Simulation summary

compound; space group; system; theory; result
RuO4; C2/c; at 2 GPa; vdW-DF-C09; volume 13.0 Å³/atom
ordered Ba0.5Ca0.5H2; #31; -; PET-OMat-S (machine-learned potential); formation energy -0.50 eV/atom